Computed values

[r2SCAN meta-GGA] Mg2MnPBr3 in Pmm2: total magnetic moment per atom = 0.00 Bohr magnetons per atom
[PBEsol+DMFT on the frontier bands at 600 K, paramagnetic] Cu2ZnO3 in No. 22, kelvin: 600: PM-phase bandgap E_g with the frontier bands treated in DMFT = 1.9 eV, persistent local magnetic moment along one axis in the paramagnetic state (frontier-band DMFT) = 1 μ_B, instantaneous local magnetic moment along one axis from DMFT on the frontier bands = 0.99 μ_B
[r²SCAN+U] Sr2MnInO5 in No. 46: D_calc = 5.25 g cm⁻³, energy relative to competing phases = 104 meV per atom
[PBE+D3] PBrCl2 in No. 62: D_calc = 2.53 g cm⁻³
[r²SCAN+rVV10] TaS2Cl2 in C2/m: calculated energy band gap = 1.48 eV
[r²SCAN+U] K2CoO3 in C2/m: V/N = 17.6 Å³ per atom
[HSE06 hybrid DFT] hexagonal perovskite Ba5Nb4O15: E_f = -3.02 eV/atom
[r2SCAN meta-GGA] SrAgP in P63/mmc: r2SCAN high-frequency relative permittivity = 11.04
[r²SCANh] ε-lutetium sulfide: total magnetic moment per atom = 0.00 Bohr magnetons per atom
[r²SCANh] KInSe2 in No. 122: total magnetic moment per atom = 0.00 Bohr magnetons per atom
[r²SCAN+rVV10] PbGeTe3 in No. 14: total magnetic moment per atom = 0.00 Bohr magnetons per atom
[r²SCAN+rVV10] K2O2 in Immm: E_f = -1.23 eV/atom; vs experiment: K2O2 (Cmce): formation enthalpy = -496 kJ/mol (298 K)